First-principles data

PBEsol run on Hf6CoSe2 (P31m), Te substituting for Se, 1 in 6 finished: ΔE_sub = 0.85 eV
r2SCAN+rVV10 run on Pt2NiAl3 (R3m), Ga substituting for Al (site 2 of 3), 16.7% Ga finished: near-Fermi-level density of states (DOS, window half-width ≈ 0.4 eV) = 0.461 states/eV per atom